Mg4ZnS2Se3 (Imm2) | r2SCAN meta-GGA | calculated bandgap: 3.19 eV